InGaZnO$_4$ (R3m), substitutional Cd impurity at the Ga site, on 1 of 4 sublattice sites
functional: PBE
net spin moment of the cell: 0.987 μB
largest spin moment on one atom: 0.204 μB

In$_2$Ga$_4$As$_3$N$_3$ (Cm)
functional: PBE+D3
formation energy: -0.1 eV/atom